Simulation summary

formula, space group, system, theory, remark, result
ordered Mg0.6Zn0.4O, I4/mmm, -, DFT-PBEsol, -, average electron effective mass 0.27 m_e
Ta2NbSi6, C222, +2% biaxial (001) strain at constant perpendicular cell length, BLYP, -, DOS within ~0.2 eV of EF 0.333 states/eV per atom
PbCdTe2, R-3m, -, DFT (LDA), doubtful, DOS within ~0.2 eV of EF 0.128 states/eV per atom
AgAl, P63/mmc, on the lattice of CoAl, DFT (LDA), -, DOS within ~0.2 eV of EF 0.247 states/eV per atom
PbHg4S5, Imm2, ε_biax = -2% in the (100) plane, DFT-PBE, -, maximum distance from S to its first-shell neighbors 2.858 angstrom; strain component in the direction normal to (100) 2.165 %
Co3Mn, Pm-3m, -, PET-OMat-S (machine-learned potential), -, average volume per atom 10 Å³/atom
ordered Sn0.875Si0.125, P3m1, ε_biax = +0.75% in the (0001) plane, DFT (r2SCAN), -, lattice parameter a 4.575 angstrom; lattice constant c 14.86 angstrom; theoretical density 5.298 g cm⁻³; average nearest-neighbour interatomic distance 2.764 angstrom; shortest Si–X distance (X in the first shell) 2.633 angstrom; maximum distance from Si to its first-shell neighbors 2.744 angstrom
Ta2Al3C4, P6_3/mmc, +2% uniaxial deformation along [1-100], DFT-PBEsol, -, DOS within ~0.4 eV of EF 0.140 states/eV per atom; strain energy Es 4.954 meV per atom; axial stress under uniaxial loading (tensile positive) 7.007 GPa